DFT results

formula; case; method; remark; Bader charge of the reacting O atom at the transition state [e]; Bader charge of the reacting H atom at the transition state [e]; Bader charge of the reacting Zn atom at the transition state [e]; Bader charge of the reacting C atom at the transition state [e]
α-cristobalite SiO2(101) with a single-silanol surface concentration of 4.9 × 10¹⁴ cm⁻²; "reaction In-O-H* + ZnEt2 → In-O-ZnEt* + C2H6 (next cycle's ligand exchange; following O-H* + InMe3 → O-InMe2* + CH4 and then O-InMe2* + H2O → O-InMe(OH)* + CH4 and then O-InMe(OH)* + H2O → O-In(OH)2* + CH4; the grafted In is bonded to one O and one OH of the surface), 1.63 nm² cell"; r2SCAN+rVV10; "the starting surface has a lower form; charges from the smooth valence density"; -1.28; 0.54; 0.93; -0.36